Er$_2$C$_2$Te (#15) by r2SCAN+rVV10 → volumetric mass density 8.40 g/cc, energy relative to competing phases -17 meV/atom, DOS at the Fermi level 0.20 per eV per atom